Calculated properties

At the LAK on r2SCAN geometries level, a Ga atom (bonded to 4 O; 2.42 Å from the defect) at interstitial H (charge +1; as a hydroxyl; nearest metals Zn at 2.3 Å, Ga at 2.4 Å, Zn at 2.8 Å, Zn at 2.9 Å and Zn at 3.1 Å) in amorphous InGaZnO4 of low density (5.53 g/cm³) (remark: such values missed their lab check; a learned potential made the glass) shows a ⁷¹Ga quadrupolar coupling constant C_Q of 23.3 MHz.